DFT results

r2SCAN gives Al2 Cu1 N4 Ta1 [P-3m1, #164] a shear modulus G of 101 GPa and a Young's modulus of elasticity of 262 GPa.
r2SCAN+rVV10 predicts that V2Mo2O11 [Pmmn] has a shear modulus G of 45 GPa and a Young's modulus of elasticity of 110 GPa.
r2SCAN gives Mg4 Po1 Se3 [P-6m2, #187] a shear modulus G of 30 GPa and a Young's modulus of elasticity of 76 GPa.
r2SCAN gives Ir4 Si4 Th3 [Immm, #71] a shear modulus G of 68 GPa and a Young's modulus of elasticity of 182 GPa.
r2SCAN gives Co3 Cu1 Ge4 [Pm, #6] a shear modulus G of 77 GPa and a Young's modulus of elasticity of 197 GPa.
r2SCAN predicts that Mn4FeGe3 [P-31m] has a shear modulus G of 60 GPa and a Young's modulus of elasticity of 152 GPa.
r2SCAN gives Al1 Ru2 Ti1 [P4/mmm, #123] a shear modulus G of 107 GPa and a Young's modulus of elasticity of 278 GPa.
r2SCAN gives ordered Hg0.5Zn0.5SiAs2 [I-4, #82] a shear modulus G of 41 GPa and a Young's modulus of elasticity of 104 GPa.